Computed values

At the GLLB-SC level, β-quartz silicon(IV) oxide ([0001] axis strained uniaxially by -1%) shows an electron effective mass of 0.57 m_e. As measured, SiO2 (amorphous) has an electron mass of 0.5 m_e (film, tunnelling effective mass, thermally grown thin oxide, Fowler-Nordheim tunnelling).
According to r²SCAN, Cs2PdF6 (space group Fm-3m) (-2% uniaxial strain along [111]) has an electron effective mass of 3.23 m_e.
According to PBE+D3(BJ), monoclinic SnPtS4 (space group C2/m, No. 12) (uniaxially strained by +3% along [001], zero transverse strain) has an electron effective mass of 0.60 m_e.
At the GFN1-xTB (tight binding) level, a sheet of MoWS4 (+4.5% in-plane uniaxial strain perpendicular to the shortest lattice vector) shows an electron effective mass of 0.46 m_e.
At the GGA-PBEsol level, CaYScTe2Se2 (space group P2/m) (remark: doubtful) shows an electron effective mass of 0.32 m_e.
According to GGA-PBE, orthorhombic PbGe2SiO8 (space group Cmm2, No. 35) has an electron effective mass of 0.20 m_e.
At the PBE+D3(BJ) level, a sheet of Sb4Se3Te3 (biaxial in-plane strain ε = +1.5%) shows an electron effective mass of 0.11 m_e.
According to RPBE, rhombohedral Mg2PCl (space group R3m, No. 160) has an electron effective mass of 0.23 m_e.